[MACE-MPA-0 (machine-learned potential)] Fe2Ni3 (R-3m): ΔEf = 0.03 eV/atom
[GGA-PBE] ZrHf3CN (Amm2), (010) surface plane, 15.1 Å thick layer: workfunction = 2.77 eV
[MACE-MPA-0 (machine-learned potential)] Si2GeN4 (P2_1/m), (010) surface plane, 5.9 Å thick layer: surface energy γ = 2.20 J m⁻²
[LDA] AlZr3 (Pm-3m), (111) surface plane, 10.0 Å thick layer: workfunction = 4.36 eV